First-principles data

[HISS] Ga dangling bond (backed by three N) with added H near the interface of SiO2 on GaN(1-100), z = 0.6 Å into GaN, with z = 0 at interface 1 (remark: one site in one model; a lower structure may be missing; the passivant doesn't stay bonded at the defect; the defect moves or rebonds away from this site; the same calculation in HSE06 missed its lab check): (+2/0) charge transition level above the VBM of GaN = 2.17 eV